compound & case & functional & remark & surface stress f_xx (x along the 5.09 Å cell edge, tensile > 0) [N/m] & transverse surface stress (90° to the 5.09 Å cell axis, tensile > 0) [N/m] & abs. shear surface stress (along the 5.09 Å cell axis) [N/m] \\
\hline
a free-standing (001) film of 6 cation layers cut from monoclinic (P21/c) HfO2 & with 1 HCl taken up on each face per 26 Å² cell & r2SCAN+rVV10 & not checked against measurements & 0.92 & -1.52 & 2.06 \\